C14H4I6N4 in P-1 by LDA (remark: doubtful) -> electron effective mass 5.29 m_e
Na2Sc2As2O in I4/mmm, +2.4% [001] uniaxial strain by r2SCAN -> density of electronic states g(E) within roughly 0.2 eV on either side of the Fermi level 0.061 states/eV per atom, strain energy 2.432 meV per atom, applied uniaxial stress (σ > 0 for tension) 1.646 GPa